Relaxed structures from a DFT study of interstitial Be at the Lomer edge dislocation in Si (Fd-3m)

They can include metastable forms and reference structures, such as a clean host or a free molecule. Learned potentials proposed many of the starting structures, and made any amorphous part.

The defect in the dipole's cell (BeSi560, charge +2, net moment 0.2 μB), relaxed in r2SCAN:
561
Lattice="19.118 -19.3038 -1.9265 19.1181 19.3038 1.9234 0 0 15.3992" pbc="T T T"
Si 19.197 -17.252 -0.001
Si 21.212 -15.869 -0.003
Si 17.381 -15.845 -0.003
Si 15.894 -11.683 -0.002
Si 19.628 -11.745 -0.003
Si 23.469 -11.737 -0.003
Si 12.125 -11.556 -0.001
Si 21.551 -10.351 -0.003
Si 25.448 -10.372 -0.002
Si 10.19 -10.29 -0.001
Si 14.049 -10.293 -0.003
Si 17.784 -10.323 -0.003
Si 8.277 -6.47 -0.001
Si 12.121 -6.469 -0.002
Si 15.832 -6.31 -0.003
Si 19.537 -6.204 -0.003
Si 23.404 -6.178 -0.003
Si 27.357 -6.042 -0.002
Si 31.274 -6.032 -0.002
Si 10.198 -5.236 -0.002
Si 6.493 -5.018 -0.001
Si 13.906 -5.021 -0.003
Si 17.59 -4.821 -0.003
Si 21.404 -4.82 -0.003
Si 25.297 -4.753 -0.003
Si 33.335 -4.736 -0.001
Si 29.313 -4.571 -0.002
Si 9.019 -1.234 -0.002
Si 11.406 -1.238 -0.001
Si 5.418 -0.763 0
Si 15.013 -0.78 -0.002
Si 18.943 -0.798 -0.002
Si 22.86 -0.772 -0.002
Si 1.544 -0.707 0.001
Si 35.902 -0.665 -0.002
Si 26.685 -0.556 -0.002
Si 31.957 -0.544 -0.002
Si 18.844 -18.593 1.923
Si 17.578 -14.49 1.922
Si 21.395 -14.5 1.922
Si 19.529 -13.112 1.922
Si 23.395 -13.138 1.922
Si 15.822 -12.995 1.923
Si 10.196 -9.01 1.924
Si 14.053 -9.009 1.923
Si 17.785 -8.988 1.922
Si 21.554 -8.962 1.922
Si 25.452 -8.939 1.923
Si 29.311 -8.924 1.924
Si 8.26 -7.745 1.924
Si 12.128 -7.745 1.922
Si 15.898 -7.623 1.922
Si 19.631 -7.569 1.924
Si 23.473 -7.577 1.924
Si 27.376 -7.485 1.924
Si 10.205 -3.99 1.922
Si 6.595 -3.717 1.923
Si 13.819 -3.715 1.918
Si 17.407 -3.465 1.921
Si 21.238 -3.465 1.934
Si 25.191 -3.366 1.929
Si 33.462 -3.339 1.924
Si 29.318 -3.113 1.925
Si 8.517 -2.471 1.92
Si 11.895 -2.473 1.924
Si 4.992 -2.094 1.925
Si 15.429 -2.097 1.932
Si 35.565 -2.016 1.923
Si 27.069 -1.899 1.927
Si 31.566 -1.892 1.924
Si 7.938 1.898 1.924
Si 12.436 1.901 1.927
Si 3.94 2.021 1.924
Si 20.284 2.057 1.931
Si 24.093 2.093 1.924
Si 34.514 2.098 1.922
Si 27.612 2.475 1.923
Si 30.992 2.48 1.925
Si 10.186 3.116 1.923
Si 6.042 3.344 1.923
Si 14.295 3.385 1.94
Si 18.246 3.459 1.922
Si 22.107 3.463 1.905
Si 25.689 3.722 1.923
Si 32.914 3.724 1.923
Si 29.3 3.994 1.923
Si 8.256 7.484 1.924
Si 12.123 7.494 1.926
Si 16.027 7.586 1.928
Si 19.869 7.572 1.926
Si 23.605 7.627 1.925
Si 27.376 7.749 1.924
Si 10.188 8.933 1.925
Si 14.048 8.946 1.926
Si 17.948 8.967 1.925
Si 21.717 8.991 1.924
Si 25.45 9.012 1.924
Si 23.683 12.999 1.924
Si 16.109 13.143 1.925
Si 19.975 13.116 1.925
Si 18.109 14.504 1.925
Si 21.927 14.494 1.925
Si 19.237 -2.077 1.958
Si 23.088 -2.067 1.96
Si 16.379 2.078 1.965
Si 19.198 -17.252 3.848
Si 21.213 -15.87 3.846
Si 17.382 -15.845 3.847
Si 15.894 -11.683 3.848
Si 19.628 -11.745 3.847
Si 23.469 -11.737 3.847
Si 12.125 -11.555 3.849
Si 21.551 -10.351 3.848
Si 25.448 -10.372 3.848
Si 10.19 -10.29 3.848
Si 14.049 -10.293 3.847
Si 17.783 -10.323 3.847
Si 8.277 -6.471 3.849
Si 12.122 -6.467 3.846
Si 15.832 -6.308 3.845
Si 31.274 -6.031 3.849
Si 10.197 -5.236 3.847
Si 6.493 -5.018 3.847
Si 13.907 -5.017 3.845
Si 17.59 -4.819 3.85
Si 33.334 -4.735 3.849
Si 29.313 -4.571 3.85
Si 9.008 -1.241 3.848
Si 11.389 -1.243 3.849
Si 35.901 -0.665 3.848
Si 26.664 -0.547 3.849
Si 31.957 -0.543 3.849
Si 7.548 0.547 3.849
Si 12.84 0.551 3.849
Si 3.604 0.669 3.849
Si 34.089 0.767 3.847
Si 28.116 1.246 3.849
Si 30.497 1.246 3.849
Si 6.169 4.741 3.849
Si 21.911 4.809 3.846
Si 25.6 5.023 3.849
Si 33.013 5.023 3.848
Si 29.306 5.239 3.848
Si 8.229 6.037 3.849
Si 23.669 6.304 3.843
Si 27.384 6.473 3.848
Si 31.227 6.474 3.847
Si 21.719 10.326 3.85
Si 25.454 10.296 3.849
Si 23.61 11.686 3.848
Si 20.308 17.256 3.848
Si 19.536 -6.204 3.85
Si 23.406 -6.18 3.852
Si 27.357 -6.041 3.851
Si 21.406 -4.825 3.86
Si 25.297 -4.754 3.857
Si 5.416 -0.763 3.85
Si 14.973 -0.763 3.85
Si 1.543 -0.707 3.851
Si 18.836 -0.711 3.856
Si 22.729 -0.678 3.853
Si 16.77 0.679 3.851
Si 20.653 0.691 3.85
Si 24.528 0.764 3.851
Si 10.19 4.577 3.85
Si 14.198 4.768 3.865
Si 18.101 4.828 3.867
Si 12.14 6.054 3.856
Si 16.095 6.185 3.852
Si 19.97 6.205 3.85
Si 14.053 10.378 3.851
Si 17.952 10.356 3.851
Si 16.034 11.742 3.85
Si 19.875 11.749 3.85
Si 12.127 11.827 3.85
Si 22.124 15.849 3.85
Si 18.293 15.874 3.85
Si 18.843 -18.593 5.773
Si 17.578 -14.49 5.772
Si 21.395 -14.5 5.772
Si 19.529 -13.112 5.771
Si 23.395 -13.139 5.771
Si 15.822 -12.995 5.772
Si 10.196 -9.009 5.773
Si 14.053 -9.008 5.772
Si 17.784 -8.987 5.772
Si 21.553 -8.962 5.773
Si 25.452 -8.939 5.774
Si 29.31 -8.921 5.773
Si 8.258 -7.749 5.773
Si 12.128 -7.743 5.771
Si 15.897 -7.622 5.771
Si 19.63 -7.569 5.774
Si 23.473 -7.579 5.776
Si 27.375 -7.484 5.775
Si 10.198 -3.991 5.773
Si 6.589 -3.719 5.774
Si 13.809 -3.72 5.772
Si 17.389 -3.462 5.773
Si 21.217 -3.441 5.774
Si 25.166 -3.347 5.774
Si 33.46 -3.338 5.773
Si 29.311 -3.109 5.773
Si 8.51 -2.474 5.772
Si 11.887 -2.476 5.774
Si 4.989 -2.094 5.774
Si 15.405 -2.096 5.774
Si 19.199 -2.058 5.777
Si 23.059 -2.029 5.778
Si 35.564 -2.016 5.773
Si 27.057 -1.896 5.774
Si 31.563 -1.892 5.773
Si 7.941 1.897 5.774
Si 12.445 1.9 5.774
Si 3.94 2.021 5.774
Si 16.441 2.032 5.775
Si 20.304 2.058 5.77
Si 24.101 2.098 5.774
Si 34.515 2.098 5.772
Si 27.618 2.48 5.774
Si 30.994 2.478 5.774
Si 10.192 3.114 5.774
Si 6.044 3.343 5.773
Si 14.335 3.352 5.775
Si 18.286 3.439 5.776
Si 22.115 3.459 5.774
Si 25.696 3.723 5.774
Si 32.915 3.723 5.772
Si 29.306 3.995 5.773
Si 8.257 7.484 5.775
Si 12.123 7.496 5.779
Si 16.031 7.583 5.779
Si 19.873 7.57 5.776
Si 23.602 7.619 5.771
Si 27.376 7.748 5.773
Si 10.188 8.934 5.777
Si 14.05 8.945 5.776
Si 17.951 8.965 5.775
Si 21.719 8.989 5.774
Si 25.448 9.007 5.771
Si 23.684 12.999 5.773
Si 16.109 13.143 5.775
Si 19.976 13.116 5.775
Si 18.11 14.504 5.775
Si 21.927 14.494 5.774
Si 19.198 -17.252 7.698
Si 21.213 -15.87 7.696
Si 17.382 -15.845 7.696
Si 15.893 -11.682 7.698
Si 19.628 -11.745 7.696
Si 23.47 -11.738 7.696
Si 12.126 -11.554 7.699
Si 21.551 -10.353 7.696
Si 25.45 -10.374 7.697
Si 10.191 -10.288 7.699
Si 14.049 -10.291 7.697
Si 17.782 -10.323 7.697
Si 8.275 -6.473 7.698
Si 12.118 -6.47 7.697
Si 15.828 -6.311 7.697
Si 19.532 -6.199 7.697
Si 23.398 -6.172 7.697
Si 27.351 -6.036 7.697
Si 31.272 -6.03 7.697
Si 10.195 -5.237 7.697
Si 6.491 -5.019 7.699
Si 13.902 -5.022 7.697
Si 17.581 -4.819 7.697
Si 21.396 -4.813 7.697
Si 25.289 -4.745 7.697
Si 33.333 -4.735 7.698
Si 29.31 -4.57 7.697
Si 9.007 -1.242 7.697
Si 11.388 -1.242 7.698
Si 5.416 -0.763 7.7
Si 14.975 -0.762 7.697
Si 1.543 -0.707 7.7
Si 18.845 -0.709 7.698
Si 22.721 -0.67 7.698
Si 35.901 -0.665 7.698
Si 26.662 -0.545 7.698
Si 31.956 -0.543 7.698
Si 7.548 0.547 7.698
Si 12.842 0.549 7.698
Si 3.604 0.669 7.698
Si 16.782 0.672 7.698
Si 20.656 0.707 7.698
Si 24.528 0.764 7.698
Si 34.089 0.767 7.696
Si 28.116 1.246 7.698
Si 30.497 1.246 7.699
Si 10.193 4.575 7.698
Si 6.17 4.74 7.698
Si 14.212 4.749 7.698
Si 18.107 4.814 7.698
Si 21.921 4.818 7.699
Si 25.602 5.025 7.699
Si 33.013 5.023 7.697
Si 29.308 5.24 7.698
Si 8.231 6.036 7.698
Si 12.15 6.043 7.699
Si 16.105 6.174 7.699
Si 19.972 6.2 7.699
Si 23.674 6.311 7.699
Si 27.386 6.474 7.698
Si 31.228 6.475 7.697
Si 21.721 10.326 7.699
Si 25.451 10.291 7.698
Si 14.053 10.38 7.699
Si 17.953 10.356 7.7
Si 16.034 11.742 7.7
Si 19.876 11.748 7.7
Si 23.611 11.686 7.698
Si 12.127 11.827 7.7
Si 22.122 15.849 7.7
Si 18.292 15.874 7.7
Si 20.307 17.256 7.698
Si 18.844 -18.593 9.622
Si 17.577 -14.49 9.622
Si 21.395 -14.5 9.621
Si 19.529 -13.112 9.621
Si 23.395 -13.139 9.621
Si 15.821 -12.994 9.622
Si 10.196 -9.008 9.625
Si 14.053 -9.008 9.624
Si 17.784 -8.988 9.622
Si 21.553 -8.962 9.62
Si 25.452 -8.939 9.62
Si 29.312 -8.925 9.62
Si 8.26 -7.745 9.624
Si 12.128 -7.743 9.624
Si 15.898 -7.622 9.623
Si 19.63 -7.569 9.619
Si 23.473 -7.579 9.618
Si 27.377 -7.486 9.619
Si 10.198 -3.992 9.622
Si 6.589 -3.719 9.624
Si 13.809 -3.72 9.622
Si 17.389 -3.462 9.621
Si 21.217 -3.441 9.62
Si 25.166 -3.347 9.62
Si 33.46 -3.338 9.623
Si 29.311 -3.109 9.622
Si 8.51 -2.474 9.622
Si 11.886 -2.477 9.622
Si 4.989 -2.094 9.624
Si 15.405 -2.096 9.62
Si 19.199 -2.058 9.618
Si 23.059 -2.029 9.618
Si 35.564 -2.016 9.622
Si 27.057 -1.896 9.621
Si 31.563 -1.892 9.622
Si 7.941 1.897 9.623
Si 12.445 1.9 9.622
Si 3.94 2.021 9.623
Si 16.441 2.032 9.62
Si 20.304 2.058 9.626
Si 24.1 2.098 9.622
Si 34.515 2.098 9.622
Si 27.618 2.479 9.622
Si 30.994 2.478 9.624
Si 10.192 3.114 9.623
Si 6.044 3.343 9.623
Si 14.335 3.352 9.622
Si 18.286 3.439 9.62
Si 22.114 3.459 9.624
Si 25.696 3.723 9.623
Si 32.915 3.723 9.622
Si 29.306 3.995 9.623
Si 8.258 7.482 9.623
Si 12.124 7.495 9.618
Si 16.031 7.582 9.619
Si 19.874 7.57 9.622
Si 23.603 7.62 9.627
Si 27.377 7.749 9.624
Si 10.189 8.932 9.621
Si 14.051 8.944 9.622
Si 17.951 8.965 9.623
Si 21.72 8.99 9.624
Si 25.448 9.008 9.626
Si 23.682 12.998 9.624
Si 16.108 13.144 9.624
Si 19.975 13.116 9.625
Si 18.109 14.504 9.624
Si 21.926 14.494 9.624
Si 19.197 -17.252 11.548
Si 21.212 -15.869 11.546
Si 17.381 -15.845 11.546
Si 15.894 -11.683 11.548
Si 19.628 -11.745 11.546
Si 23.469 -11.737 11.546
Si 12.125 -11.555 11.549
Si 21.551 -10.351 11.545
Si 25.448 -10.372 11.546
Si 10.19 -10.29 11.549
Si 14.049 -10.293 11.547
Si 17.783 -10.323 11.546
Si 8.277 -6.47 11.549
Si 12.122 -6.467 11.55
Si 15.832 -6.308 11.549
Si 19.536 -6.204 11.544
Si 23.406 -6.181 11.542
Si 27.358 -6.042 11.543
Si 31.274 -6.032 11.546
Si 10.198 -5.235 11.548
Si 13.907 -5.017 11.549
Si 17.59 -4.818 11.544
Si 21.406 -4.826 11.534
Si 25.298 -4.754 11.537
Si 33.335 -4.736 11.547
Si 29.313 -4.572 11.545
Si 9.008 -1.241 11.547
Si 11.389 -1.243 11.547
Si 5.416 -0.763 11.549
Si 14.973 -0.763 11.545
Si 18.836 -0.711 11.54
Si 22.729 -0.678 11.543
Si 35.901 -0.665 11.548
Si 26.664 -0.547 11.546
Si 31.957 -0.543 11.547
Si 7.549 0.547 11.548
Si 12.84 0.551 11.546
Si 3.604 0.669 11.548
Si 16.771 0.679 11.544
Si 20.653 0.692 11.545
Si 24.528 0.764 11.545
Si 34.089 0.767 11.546
Si 28.115 1.246 11.546
Si 30.497 1.246 11.548
Si 10.19 4.576 11.547
Si 6.169 4.74 11.547
Si 14.198 4.768 11.532
Si 18.101 4.828 11.53
Si 25.6 5.024 11.548
Si 33.012 5.023 11.547
Si 29.306 5.24 11.548
Si 8.229 6.037 11.548
Si 12.141 6.054 11.542
Si 16.095 6.185 11.545
Si 19.97 6.205 11.547
Si 27.384 6.474 11.549
Si 31.227 6.475 11.547
Si 21.72 10.326 11.549
Si 25.454 10.296 11.548
Si 14.054 10.378 11.546
Si 17.952 10.356 11.548
Si 16.034 11.741 11.548
Si 19.875 11.749 11.549
Si 23.61 11.687 11.549
Si 12.128 11.826 11.547
Si 22.122 15.849 11.55
Si 18.292 15.874 11.55
Si 20.307 17.256 11.548
Si 6.493 -5.017 11.55
Si 1.543 -0.707 11.55
Si 21.912 4.809 11.551
Si 23.669 6.304 11.555
Si 19.236 -2.077 13.437
Si 23.089 -2.067 13.435
Si 16.379 2.078 13.43
Si 18.844 -18.593 13.472
Si 17.577 -14.49 13.472
Si 21.395 -14.5 13.471
Si 19.528 -13.112 13.471
Si 23.394 -13.138 13.471
Si 15.821 -12.995 13.472
Si 10.196 -9.009 13.474
Si 14.053 -9.009 13.473
Si 17.785 -8.988 13.472
Si 21.554 -8.962 13.471
Si 25.452 -8.939 13.471
Si 29.312 -8.924 13.471
Si 8.26 -7.745 13.473
Si 12.128 -7.745 13.472
Si 15.898 -7.623 13.472
Si 19.631 -7.569 13.47
Si 23.473 -7.577 13.47
Si 27.376 -7.485 13.47
Si 10.205 -3.989 13.474
Si 6.594 -3.716 13.476
Si 13.819 -3.714 13.476
Si 17.407 -3.465 13.473
Si 21.238 -3.465 13.46
Si 25.191 -3.366 13.464
Si 33.462 -3.339 13.473
Si 29.318 -3.113 13.47
Si 8.517 -2.471 13.475
Si 11.895 -2.473 13.472
Si 4.992 -2.094 13.474
Si 15.429 -2.097 13.462
Si 35.565 -2.017 13.472
Si 27.069 -1.899 13.467
Si 31.566 -1.892 13.472
Si 7.938 1.897 13.473
Si 12.436 1.901 13.47
Si 3.94 2.021 13.473
Si 20.283 2.057 13.466
Si 24.093 2.093 13.472
Si 34.514 2.098 13.472
Si 27.612 2.475 13.472
Si 30.992 2.481 13.472
Si 10.186 3.116 13.474
Si 6.043 3.344 13.472
Si 14.296 3.385 13.457
Si 18.245 3.46 13.475
Si 22.107 3.462 13.493
Si 25.689 3.723 13.474
Si 32.914 3.724 13.471
Si 29.3 3.994 13.473
Si 8.256 7.484 13.472
Si 12.123 7.494 13.471
Si 16.027 7.586 13.47
Si 19.869 7.572 13.472
Si 23.605 7.627 13.473
Si 27.376 7.749 13.473
Si 10.189 8.932 13.472
Si 14.048 8.946 13.472
Si 17.948 8.967 13.473
Si 21.717 8.991 13.475
Si 25.45 9.012 13.473
Si 23.684 13 13.474
Si 16.109 13.143 13.474
Si 19.975 13.116 13.474
Si 18.109 14.504 13.474
Si 21.927 14.494 13.474
Si 7.551 0.548 15.398
Si 12.861 0.561 15.398
Si 20.832 0.629 15.397
Si 3.605 0.669 15.398
Si 16.721 0.793 15.397
Si 24.564 0.774 15.398
Si 34.089 0.767 15.396
Si 28.123 1.247 15.397
Si 30.502 1.248 15.398
Be 18.872 1.572 15.398
Si 10.188 4.577 15.398
Si 6.168 4.741 15.398
Si 14.197 4.762 15.398
Si 18.087 4.833 15.398
Si 21.913 4.833 15.398
Si 25.6 5.024 15.398
Si 33.012 5.023 15.397
Si 29.306 5.239 15.398
Si 8.228 6.038 15.398
Si 12.14 6.052 15.398
Si 16.086 6.192 15.398
Si 19.963 6.209 15.399
Si 23.676 6.317 15.398
Si 27.384 6.474 15.398
Si 31.226 6.474 15.397
Si 21.72 10.327 15.399
Si 25.454 10.296 15.399
Si 14.053 10.378 15.399
Si 17.951 10.356 15.399
Si 16.033 11.742 15.399
Si 19.875 11.749 15.399
Si 23.61 11.687 15.398
Si 12.127 11.826 15.398
Si 22.124 15.849 15.4
Si 18.293 15.874 15.4
Si 20.308 17.256 15.398
